First-principles data

Task: estimate the HSE06+D3 result for MgCdI₄ (R-3m, no. 166).
Answer: calculated min. direct gap 3.62 eV, density 5.37 g/cc and energy relative to the most stable decomposition products 3 meV per atom

Task: estimate the r2SCAN result for HfPdAu (I4mm).
Answer: shear modulus 67 GPa and elastic modulus 177 GPa

Q: What does HSE06 with independent particles give for Ba2ZrTeO6 (Fm-3m) (wavelength: 589)?
A: The absorption coefficient α at λ = 589 nm from the HSE06 band structure is 0 per μm, the electronic contribution to the relative permittivity from HSE06 bands at the independent-particle level is 4.84 and the HSE06 Abbe number is 13.8.

Task: estimate the r²SCAN+U result for InV₇O₁₈ (P1, no. 1).
Answer: bulk modulus K 15 GPa